Computed values

With GGA-PBEsol, we obtain for SnS-type Sn2SeTe monolayer, SnSe side up and SnTe side down (optimized from a polar starting geometry) (remark: not checked against measurements) a vacuum-aligned VBM (upper-side vacuum) of -4.047 eV and an energy of the conduction band bottom with the top-side vacuum level set to zero of -3.518 eV.
With PBEsol ΔSCF on r²SCAN+rVV10 geometries, we obtain for a surface O atom (bonded to Zn, and to Si of the adsorbate; accepting an H bond from O; 0.6 Å above the adsorbate-free surface's top heavy atom) beside reacted SiHCl3 (split into Cl2HSi (on O) and Cl (on Zn)) on hydroxylated (0001) slab of wurtzite ZnO (bridging OH: 5.6 nm⁻²) (θ = 0.92 nm⁻²) (remark: its lab check passed, but had no case like this; the slab has an unscreened polarization field; the slab's own field lowers the top's lines by roughly 0.2 eV against the substrate's; other products may be lower) an O 1s core-level binding energy (CLBE, from the surface's pre-adsorption vacuum level, aligned to one measured peak) of 534.26 eV and an O 1s binding energy shift relative to the substrate peak of 0.74 eV.